Computed values

At the r2SCAN on r2SCAN+rVV10 geometries level, the reaction Si-O + H2 → Si-H + H-O of one molecule with one Si-O bond in non-crystalline silicon oxycarbide containing 9 atom % C but no H (simulation cell Si$_{42}$C$_{10}$O$_{64}$) (for the bond with the lowest-energy transition state found) (remark: barely checked against measurements; the glass is a bond-switching model; probably about 0.2 eV too low, to judge by coupled cluster on molecules) shows a ΔE‡ relative to the molecule's lowest minimum beside the bond of 1.58 eV.